{"compound": "ordered Si1.5Ge1.5N4", "space_group": "R3", "system": "+4.5% uniaxial strain along [0001]", "method": "DFT (PBEsol)", "ΔE vs. the undeformed cell [meV/atom]": 25.18, "uniaxial stress σ (positive in tension) [GPa]": 17.17}
{"compound": "Se", "space_group": "P3121", "system": "-1% biaxial strain in the (0001) plane", "method": "HSE06 hybrid DFT", "calculated E_gap [eV]": 0.99, "experiment": "unstrained Se (P3121): band gap = 1.89 eV (300 K)"}
{"compound": "iron cobalt nickel boride Fe2CoNiB4", "space_group": "Pm", "system": "+2.4% shear strain between [100] and [010]", "method": "PET-OMat-S (machine-learned potential)", "ΔE vs. the undeformed cell [meV/atom]": 2.698, "τ_shear [GPa]": 4.506}
{"compound": "ordered Ge0.5Sn0.5I2", "system": "two-dimensional structure, -1.5% biaxial strain in its plane", "method": "PBEsol+D3", "CBM effective mass [m_e]": 0.26}
{"compound": "palladium tantalum vanadium sulfide PdTaVS6", "system": "two-dimensional structure", "method": "MACE-MPA-0 (machine-learned potential)", "heat of formation [eV per atom]": -0.65}
{"compound": "Zn2PCl", "space_group": "P-4m2", "method": "DFT-LDA", "heat of formation [eV per atom]": -0.12}
{"compound": "Rb6GaAlO6", "space_group": "Cm", "system": "-3.6% biaxial strain in the (001) plane", "method": "PBE+D3", "CBM effective mass [m_e]": 0.37}
{"compound": "vanadium selenide V2Se5", "space_group": "Pbam", "system": "at 3 GPa", "method": "DFT-LDA", "magnetization M [Bohr magnetons per atom]": 0.01}
{"compound": "WNbS2Se2", "space_group": "P-6m2", "method": "LDA (VWN)", "DOS near E_F (about ±0.2 eV) [states/eV per atom]": 0.483}
{"compound": "Co2Ag2AlBi", "space_group": "P3m1", "method": "SevenNet-l3i5 (machine-learned potential)", "remark": "without LO-TO splitting", "highest optical phonon frequency at Γ [cm⁻¹]": 343}
{"compound": "WMoO4", "space_group": "P2/c", "system": "on the lattice of WTiO4", "method": "DFT (PBE)", "DOS near E_F (about ±0.4 eV) [states/eV per atom]": 0.394}
{"compound": "Ba2PbSnO6", "space_group": "P4/mmm", "method": "SCAN", "remark": "doubtful: it includes the strain energy of another functional's geometry", "heat of formation [eV per atom]": -2.20}
{"compound": "magnesium cadmium zinc oxide Mg4CdZnO6", "space_group": "P-3m1", "system": "+2% uniaxial strain along [11-20]", "method": "SevenNet-0 (machine-learned potential)", "ΔE vs. the undeformed cell [meV/atom]": 2.401, "uniaxial stress σ (positive in tension) [GPa]": 3.695}
{"compound": "Nb4AsP3", "space_group": "Cm", "method": "PET-MAD-S 1.6 (machine-learned potential)", "average volume per atom [Å^3/atom]": 16.4}
{"compound": "scandium indium aluminum oxide ScIn2AlO6", "space_group": "Cm", "system": "+2% biaxial strain in the (010) plane", "method": "HSE03", "calculated E_gap [eV]": 3.78}
{"compound": "lithium iron oxide Li2FeO3", "space_group": "Cmc21", "system": "-2% biaxial strain in the (100) plane", "method": "PBEsol0", "remark": "doubtful: the cells may differ in a second way, such as a distortion that only some of them made, so their differences needn't come from the stated change", "calculated min. direct gap [eV]": 2.659, "max. atomic spin moment m_s [Bohr magnetons]": 3.298}
{"compound": "tantalum niobium vanadium nitride TaNb3VN5", "space_group": "Cm", "system": "-3.6% biaxial strain in the (001) plane", "method": "DFT (PBE)", "calculated E_gap [eV]": 0.00}
{"compound": "sodium bismuth zirconium oxide NaBiZr2O6", "space_group": "P4mm", "method": "MACE-MPA-0 (machine-learned potential)", "average volume per atom [Å^3/atom]": 15.1}
{"compound": "Fe3CoPd4Ni4", "space_group": "Pmm2", "system": "+1.6% biaxial strain in the (001) plane, other dimensions held", "method": "EAM (force field)", "ΔE vs. the undeformed cell [meV/atom]": 6.421, "mean in-plane stress (negative in compression) [GPa]": 4.941}
{"compound": "inverse spinel MgGa2O4", "space_group": "Imma", "method": "GFN1-xTB (tight binding)", "Voigt–Reuss–Hill shear modulus [GPa]": 57.46, "polycrystalline Young's modulus (Hill) [GPa]": 148.6, "ν_H": 0.293, "speed of sound (longitudinal, polycrystalline) [km s⁻¹]": 6.209, "transverse acoustic velocity v_T in polycrystalline form [km s⁻¹]": 3.360, "Θ_D (elastic) [K]": 508.0}
{"compound": "alpha-Al2O3", "space_group": "R-3c", "system": "at 15 GPa", "method": "DFT (PBEsol)", "lattice parameter a [Å]": 4.691, "cell length c [Å]": 12.76, "density [g/cm³]": 4.177, "⟨d_NN⟩ [Å]": 1.828, "shortest O–neighbor distance in the first coordination shell [Å]": 1.828, "longest O–X distance (X = first-shell neighbor) [Å]": 1.939, "experiment": "Al2O3 (corundum, R-3c) at ambient pressure: density = 4 g/cm³ (ruby); Al2O3 (sapphire, R-3c) at ambient pressure: a = 4.758 Å"}
{"compound": "barium tin fluoride BaSnF6", "space_group": "R-3", "system": "+1.5% biaxial strain in the (0001) plane, other dimensions held", "method": "HSE06@PBE", "calculated min. direct gap [eV]": 7.643}
{"compound": "wurtzite GaAs", "space_group": "P63mc", "system": "+3% biaxial strain in the (0001) plane, other dimensions held", "method": "Tersoff (force field)", "ΔE vs. the undeformed cell [meV/atom]": 20.35, "mean in-plane stress (negative in compression) [GPa]": 4.503}
{"compound": "Pt", "space_group": "Fm-3m", "method": "WC", "DOS near E_F (about ±0.2 eV) [states/eV per atom]": 1.865, "average v_F [10⁵ m/s]": 4.155}
{"compound": "ordered Si0.5Ge0.5", "space_group": "P-6m2", "system": "+1.6% uniaxial strain along [11-20]", "method": "PET-OMat-S (machine-learned potential)", "ΔE vs. the undeformed cell [meV/atom]": 2.059, "uniaxial stress σ (positive in tension) [GPa]": 1.925}
{"compound": "CaCu5-type YNi5", "method": "DFT (PBEsol)", "density [g/cm³]": 8.127, "⟨d_NN⟩ [Å]": 2.458, "lattice parameter a [Å]": 4.809, "cell length c [Å]": 3.901, "mean bond length between the Y site and its 18 nearest neighbours [Å]": 2.990, "experiment": "density = 7.76 g/cm³ (CaCu5 type, X-ray density from lattice constants), a = 4.879 Å (CaCu5 type, powder, 293 K, X-ray diffraction)"}
{"compound": "ordered CsAuI1.5Cl1.5", "space_group": "Fmm2", "method": "DFT (PBE)", "longest Au–X distance (X = first-shell neighbor) [Å]": 2.710}
{"compound": "ordered GaTe0.25Se0.75", "space_group": "P3m1", "system": "-2% biaxial strain in the (0001) plane", "method": "PBE+D3(BJ)", "calculated min. direct gap [eV]": 0.653}
{"compound": "PbMn2SeTe2", "space_group": "Imm2", "method": "DFT (PBEsol)", "max. atomic spin moment m_s [Bohr magnetons]": 4.253}
{"compound": "Mg-Li-Sn compound MgLiSn", "space_group": "F-43m", "method": "PBE+D3(BJ)", "average volume per atom [Å^3/atom]": 21.6}
{"compound": "tungsten titanium oxide WTiO4", "space_group": "Cmmm", "system": "-2% biaxial strain in the (010) plane", "method": "DFT (PBEsol)", "DOS at the Fermi level [states/eV per atom]": 0.590}
{"compound": "thenardite (Na2SO4)", "system": "+1.5% biaxial strain in the (001) plane", "method": "r2SCAN meta-GGA", "ΔE vs. the undeformed cell [meV/atom]": 1.372, "mean in-plane stress (negative in compression) [GPa]": 1.423}